compound, symmetry, case, method, result, observed
GeC3O8, C2, "boron on the carbon site (B_C) (site 2 of 2), substituted fraction x = 1/6", PBEsol, energy of substitution -2.68 eV, -
ordered Rb2S0.5Te0.5, R-3m, "neutral vacant sulfur site (Va_S), 24-atom cell, μi = μi(pure element)", SevenNet-0 (machine-learned potential), energy of formation 1.94 eV, -
TaNbWSe2S4, Cm, -, PBE+D3(BJ), S–neighbour distance averaged over the 3 closest atoms 2.455 Å; Se–neighbour distance averaged over the 3 closest atoms 2.560 Å, -
GeSi2N4, Cc, "neutral vacant silicon site (Va_Si) (site 1 of 2), 28-atom cell, μi = μi(pure element)", PBE, energy of formation 9.72 eV, -
ordered Ta0.5Nb0.5As0.25P0.75, Cm, -, PBE, B0 189 GPa, -
anhydrous lithium hydroxide, P4/nmm, -1% biaxial strain in the (001) plane, PBE+D3(BJ), cell parameter a 3.471 Å; c-axis lattice parameter 4.107 Å, "unstrained LiOH (tetragonal, P4/nmm): a = 3.549, c = 4.334 Å (single crystal, single-crystal neutron diffraction)"
alpha-alane (aluminium hydride), -, "(11-20) surface plane, t_film = 4.4 Å", PBEsol, surface energy per unit area 0.68 J/m2, -
hexagonal tungsten silicide, -, "(0001) surface plane, t_film = 11.0 Å", PBEsol, E_vac − EF 4.38 eV, WSi2 (I4/mmm): work function 4.62 eV